{"compound": "Zn2SSe", "space_group": "R3m", "system": "(11-20) surface, 3.9 Å film", "method": "PET-MAD-S 1.6 (machine-learned potential)", "surface energy [J/m2]": 0.4}
{"compound": "NiAsSe", "space_group": "P213", "system": "(001) surface, 5.9 Å film", "method": "DFT (PBE)", "surface energy [J/m2]": 0.5}
{"compound": "NiMn (10-10)", "space_group": "R-3m, #166", "system": "4.9 Å thick film", "method": "DFT (PBEsol)", "remark": "doubtful", "surface energy [J/m2]": 3.1}
{"compound": "C54-TiSi₂ (100)", "system": "3.6 Å thick film", "method": "DFT (PBE)", "surface energy [J/m2]": 1.9}
{"compound": "SrSi₂ (001)", "space_group": "P4₁32, #213", "system": "4.9 Å thick film", "method": "LAK", "remark": "doubtful: it includes the strain energy of another functional's geometry", "surface energy [J/m2]": 0.9}
{"compound": "CaAg", "space_group": "Cmcm", "system": "(001) surface, 11.7 Å film", "method": "WC", "remark": "doubtful: it includes the strain energy of another functional's geometry", "surface energy [J/m2]": 0.8}
{"compound": "fcc In (001)", "system": "16.8 Å thick film", "method": "PW91", "remark": "doubtful: it includes the strain energy of another functional's geometry", "surface energy [J/m2]": 0.3, "measured": "In (I4/mmm): mean surface energy = 0.6 J/m²"}
{"compound": "LiGaO₂ (001)", "space_group": "P4₁2₁2, #92", "system": "8.0 Å thick film", "method": "DFT (PBEsol)", "surface energy [J/m2]": 1.4}
{"compound": "CdZn3S4", "space_group": "P3m1", "system": "(11-20) surface, 9.8 Å film", "method": "PBE+D3(BJ)", "remark": "doubtful: it includes the strain energy of another functional's geometry", "surface energy [J/m2]": 0.7}
{"compound": "Mg₃P₂ (11-20)", "space_group": "P-3m1, #164", "system": "10.3 Å thick film", "method": "DFT (PBE)", "remark": "doubtful: it includes the strain energy of another functional's geometry", "surface energy [J/m2]": 0.9}
{"compound": "stishovite (SiO₂)", "system": "(001) slab, 8.0 Å thick film", "method": "r2SCAN+D3(BJ)", "surface energy [J/m2]": 3.1, "measured": "SiO2 (phase not stated): mean surface energy = 0.287 J/m² (surface free energy in vacuo)"}
{"compound": "LiAg₂ (0001)", "space_group": "P-3m1, #164", "system": "6.8 Å thick film", "method": "DFT (PBE)", "surface energy [J/m2]": 0.6}
{"compound": "CoPt₂Ni₂ (010)", "space_group": "Imm2, #44", "system": "5.4 Å thick film", "method": "EAM (force field)", "surface energy [J/m2]": 2.4}
{"compound": "α-ZnP2", "space_group": "P43212", "system": "(001) surface, 18.4 Å film", "method": "PET-MAD-S 1.6 (machine-learned potential)", "surface energy [J/m2]": 0.6}
{"compound": "GaAl₂ (001)", "space_group": "I4/mmm, #139", "system": "11.7 Å thick film", "method": "SCAN", "remark": "doubtful: it includes the strain energy of another functional's geometry", "surface energy [J/m2]": 1.1}
{"compound": "SnGeO₄ (010)", "space_group": "Pmn2₁, #31", "system": "9.3 Å thick film", "method": "DFT (r2SCAN)", "remark": "doubtful: it includes the strain energy of another functional's geometry", "surface energy [J/m2]": 1.4}
{"compound": "NbZrN2", "space_group": "P-6m2", "system": "(11-20) surface, 6.1 Å film", "method": "DFT (r2SCAN)", "remark": "doubtful: it includes the strain energy of another functional's geometry", "surface energy [J/m2]": 2.5}
{"compound": "MoOS (110)", "space_group": "F-43m, #216", "system": "9.8 Å thick film", "method": "DFT (PBE)", "surface energy [J/m2]": 0.0}
{"compound": "RhCo₄ (010)", "space_group": "Immm, #71", "system": "3.5 Å thick film", "method": "MACE-MPA-0 (machine-learned potential)", "surface energy [J/m2]": 2.4}
{"compound": "ZrTiO₄ (100)", "space_group": "I-4m2, #119", "system": "9.7 Å thick film", "method": "rigid-ion Morse (force field)", "surface energy [J/m2]": 1.8}
{"compound": "marcasite-type FeSe₂ (010)", "space_group": "Pnnm, #58", "system": "17.4 Å thick film", "method": "DFT (PBE)", "remark": "doubtful", "surface energy [J/m2]": 0.9}
{"compound": "TaPt3", "space_group": "Pmmn", "system": "(100) surface, 4.6 Å film", "method": "EAM (force field)", "surface energy [J/m2]": 1.8}
{"compound": "PtCo₂Si₆ (001)", "space_group": "Immm, #71", "system": "17.3 Å thick film", "method": "DFT (PBE)", "surface energy [J/m2]": 1.7}
{"compound": "Mg₃ZnO₄ (11-20)", "space_group": "R-3m, #166", "system": "4.5 Å thick film", "method": "DFT (PBEsol)", "surface energy [J/m2]": 2.2}
{"compound": "SnGe4C", "space_group": "P3m1", "system": "(11-20) surface, 3.9 Å film", "method": "DFT (r2SCAN)", "remark": "doubtful: it includes the strain energy of another functional's geometry", "surface energy [J/m2]": 0.4}
{"compound": "CoNiGe₂ (100)", "space_group": "Pmn2₁, #31", "system": "3.4 Å thick film", "method": "SevenNet-0 (machine-learned potential)", "surface energy [J/m2]": 0.9}
{"compound": "AgTlTe", "space_group": "Pnma", "system": "(010) surface, 4.8 Å film", "method": "DFT-LDA", "remark": "doubtful: it includes the strain energy of another functional's geometry", "surface energy [J/m2]": 0.4}
{"compound": "M'-YTaO₄ (010)", "space_group": "P2/c, #13", "system": "11.1 Å thick film", "method": "MACE-MPA-0+D3(BJ) (machine-learned potential)", "surface energy [J/m2]": 0.9}
{"compound": "rhombohedral Sb (11-20)", "space_group": "R-3m, #166", "system": "4.4 Å thick film", "method": "revPBE+D3(BJ)", "remark": "doubtful: it includes the strain energy of another functional's geometry", "surface energy [J/m2]": 0.7}
{"compound": "LuAuGe (11-20)", "space_group": "P6₃mc, #186", "system": "8.7 Å thick film", "method": "DFT-LDA", "surface energy [J/m2]": 1.6}
{"compound": "WC-type MoP (11-20)", "system": "4.9 Å thick film", "method": "rev-vdW-DF2", "remark": "doubtful: it includes the strain energy of another functional's geometry", "surface energy [J/m2]": 2.5}
{"compound": "TiVSi4", "space_group": "Amm2", "system": "(010) surface, 5.2 Å film", "method": "DFT (PBE)", "surface energy [J/m2]": 1.9}